Calculated properties

When Ca3Ni6PdB2 [R-3m] is calculated with r2SCAN, the rigidity modulus is 56.4 GPa, the Young's modulus is 145 GPa, the Poisson's ratio (μ) is 0.29, the ρ is 6.09 g/cm^3, the B is 114 GPa and the universal elastic anisotropy index is 0.23. When ZrAu6Zn [C2/m] is calculated with r2SCAN, the rigidity modulus is 27.9 GPa, the Young's modulus is 78.7 GPa, the Poisson's ratio (μ) is 0.41, the ρ is 15.9 g/cm^3, the B is 148 GPa and the universal elastic anisotropy index is 1.7. We ran r2SCAN on YTiAu4 [P4/mmm, tetragonal] and found that its rigidity modulus is 40.0 GPa, its Young's modulus is 109 GPa, its Poisson's ratio (μ) is 0.36, its ρ is 13.6 g/cm^3, its B is 130 GPa and its universal elastic anisotropy index is 2.8. We ran r2SCAN on Fe4AlSi3 [P4/mmm, tetragonal] and found that its rigidity modulus is 165 GPa, its Young's modulus is 408 GPa, its Poisson's ratio (μ) is 0.24, its ρ is 6.69 g/cm^3, its B is 260 GPa and its universal elastic anisotropy index is 0.00. When BaSr3Zr4O12 [Pm, monoclinic] is calculated with r2SCAN, the rigidity modulus is 86.6 GPa, the Young's modulus is 220 GPa, the Poisson's ratio (μ) is 0.27, the ρ is 5.62 g/cm^3, the B is 158 GPa and the universal elastic anisotropy index is 0.02. When YFeRhSi2 [I-4m2, tetragonal] is calculated with r2SCAN, the rigidity modulus is 79.9 GPa, the Young's modulus is 200 GPa, the Poisson's ratio (μ) is 0.25, the ρ is 6.40 g/cm^3, the B is 133 GPa and the universal elastic anisotropy index is 0.16. As measured, MgIn2Te4 (β-Cu2HgI4 type, I-42m) has a density of 5.39 g/cm³. When MgIn2Te4 [P-42m, tetragonal] is calculated with r²SCAN+rVV10, the rigidity modulus is 14.8 GPa, the Young's modulus is 38.1 GPa, the Poisson's ratio (μ) is 0.29, the ρ is 5.16 g/cm^3, the B is 29.7 GPa and the universal elastic anisotropy index is 1.2. We ran r2SCAN on LaPt2Al5 [Immm, orthorhombic] and found that its rigidity modulus is 60.2 GPa, its Young's modulus is 152 GPa, its Poisson's ratio (μ) is 0.26, its ρ is 7.38 g/cm^3, its B is 108 GPa and its universal elastic anisotropy index is 0.14. We ran r2SCAN on Hf4MnIn3 [P4/mmm, tetragonal] and found that its rigidity modulus is 58.5 GPa, its Young's modulus is 148 GPa, its Poisson's ratio (μ) is 0.26, its ρ is 11.2 g/cm^3, its B is 103 GPa and its universal elastic anisotropy index is 0.64. When Y3AgGa [Cmcm, orthorhombic] is calculated with r2SCAN, the rigidity modulus is 31.8 GPa, the Young's modulus is 81.4 GPa, the Poisson's ratio (μ) is 0.28, the ρ is 5.77 g/cm^3, the B is 60.9 GPa and the universal elastic anisotropy index is 0.58. When Y5AlTe4 [I4/m, tetragonal] is calculated with r²SCAN+rVV10, the rigidity modulus is 36.0 GPa, the Young's modulus is 90.6 GPa, the Poisson's ratio (μ) is 0.26, the ρ is 5.65 g/cm^3, the B is 62.1 GPa and the universal elastic anisotropy index is 1.5. When SrAuGe [P-6m2] is calculated with r2SCAN, the rigidity modulus is 26.4 GPa, the Young's modulus is 68.7 GPa, the Poisson's ratio (μ) is 0.30, the ρ is 7.82 g/cm^3, the B is 51.1 GPa and the universal elastic anisotropy index is 1.2. We ran r²SCAN+U on Ba3Zr2VO9 [C2/m, monoclinic] and found that its rigidity modulus is 101 GPa, its Young's modulus is 251 GPa, its Poisson's ratio (μ) is 0.24, its ρ is 6.25 g/cm^3, its B is 161 GPa and its universal elastic anisotropy index is 0.02. We ran r2SCAN on ordered Zr2.5Ti0.5In2 [P4/mmm, tetragonal] and found that its rigidity modulus is 43.5 GPa, its Young's modulus is 114 GPa, its Poisson's ratio (μ) is 0.31, its ρ is 7.36 g/cm^3, its B is 99.6 GPa and its universal elastic anisotropy index is 2.4. We ran r2SCAN on Y2AuO2 [I4/mmm, tetragonal] and found that its rigidity modulus is 36.0 GPa, its Young's modulus is 95.7 GPa, its Poisson's ratio (μ) is 0.33, its ρ is 7.60 g/cm^3, its B is 92.2 GPa and its universal elastic anisotropy index is 2.4. We ran r2SCAN on MoNiRh [Imm2] and found that its rigidity modulus is 118 GPa, its Young's modulus is 309 GPa, its Poisson's ratio (μ) is 0.31, its ρ is 10.8 g/cm^3, its B is 273 GPa and its universal elastic anisotropy index is 1.0. When YNiCuIn [F-43m, cubic] is calculated with r2SCAN, the rigidity modulus is 31.0 GPa, the Young's modulus is 84.4 GPa, the Poisson's ratio (μ) is 0.36, the ρ is 7.76 g/cm^3, the B is 102 GPa and the universal elastic anisotropy index is 0.14. We ran r2SCAN on WRu2Zn [P4/mmm, tetragonal] and found that its rigidity modulus is 96.8 GPa, its Young's modulus is 257 GPa, its Poisson's ratio (μ) is 0.33, its ρ is 13.3 g/cm^3, its B is 249 GPa and its universal elastic anisotropy index is 1.0. When V6Mo5Pt [Immm, orthorhombic] is calculated with r2SCAN, the rigidity modulus is 101 GPa, the Young's modulus is 267 GPa, the Poisson's ratio (μ) is 0.32, the ρ is 9.53 g/cm^3, the B is 243 GPa and the universal elastic anisotropy index is 0.46. When Hf6PdBi2 [P-62m, hexagonal] is calculated with r2SCAN, the rigidity modulus is 61.5 GPa, the Young's modulus is 158 GPa, the Poisson's ratio (μ) is 0.29, the ρ is 13.4 g/cm^3, the B is 123 GPa and the universal elastic anisotropy index is 0.18. We ran r2SCAN on ZrPt6Al [P4/mmm, tetragonal] and found that its rigidity modulus is 92.4 GPa, its Young's modulus is 246 GPa, its Poisson's ratio (μ) is 0.33, its ρ is 17.3 g/cm^3, its B is 242 GPa and its universal elastic anisotropy index is 0.44. We ran r2SCAN on TaNbMoRh [P4mm, tetragonal] and found that its rigidity modulus is 81.1 GPa, its Young's modulus is 218 GPa, its Poisson's ratio (μ) is 0.35, its ρ is 12 g/cm^3, its B is 237 GPa and its universal elastic anisotropy index is 0.11. When La8AsTe4S3 [R-3m] is calculated with r²SCAN+rVV10, the rigidity modulus is 37.2 GPa, the Young's modulus is 94.6 GPa, the Poisson's ratio (μ) is 0.27, the ρ is 6.23 g/cm^3, the B is 69.2 GPa and the universal elastic anisotropy index is 2.0. We ran r2SCAN on SrAuZn [Pnma, orthorhombic] and found that its rigidity modulus is 14.7 GPa, its Young's modulus is 39.8 GPa, its Poisson's ratio (μ) is 0.35, its ρ is 8.18 g/cm^3, its B is 37.6 GPa and its universal elastic anisotropy index is 1.8.